WMoO4 [Cm], at 1.5 GPa by DFT-r2SCAN -> calculated smallest direct gap 1.504 eV
LaH2F [P6/mmm] by WC -> calculated smallest direct gap 2.284 eV
Ge4SSe2Te [Pm], +1% biaxial strain in the (001) plane by GW (G₀W₀@PBE) -> calculated smallest direct gap 0.993 eV
ZrSi3O8 [R3m] by revPBE -> calculated smallest direct gap 4.890 eV